| Compound | Space group | System | Theory | Work function [eV] |
|---|---|---|---|---|
| Hf4Se | - | slab cut parallel to the (100) plane, about 8 Å thick, with Sn for the outermost Hf | DFT-HSE06 | 4.55 |
| Zn2HfSc | - | slab cut parallel to the (110) plane, about 9 Å thick, with Ag for the outermost Hf | DFT-HSE06 | 3.63 |
| CuTiZr2 | - | slab cut parallel to the (110) plane, about 11 Å thick, with Ag for the outermost Cu | DFT-PBEsol | 4.00 |
| BaCaZn | P4/nmm | (110) surface, 8.1 Å film | DFT-r2SCAN | 2.56 |
| Nb4SnC2P | P-6m2 | (11-20) surface, 4.9 Å film | DFT-r2SCAN | 3.86 |
| Zn4Pt5Mg | P4/mmm, #123 | (110) surface plane, 8.1 Å film | WC | 4.43 |
| Mo2Si3C5 | Imm2, #44 | (010) surface plane, 7.6 Å film | MS1 | 4.95 |
| Y8IrZn2 | C2/m | (110) surface, 9.6 Å film | vdW-DF3-opt1 | 3.23 |
| Zn2YBaGe2 | - | slab cut parallel to the (11-20) plane, about 8 Å thick (on the ordered crystal's own axes), with Cd for the outermost Zn | DFT-r2SCAN | 3.65 |
| Sc3PdO | I4/mcm | (100) surface, 9.0 Å film | DFT-PBEsol | 2.84 |
| InPd2Zr | - | slab cut parallel to the (110) plane, about 7 Å thick | TASK | 3.81 |
| YPd5Al2 | I4/mmm | (100) surface, 8.2 Å film | DFT-PBEsol | 4.31 |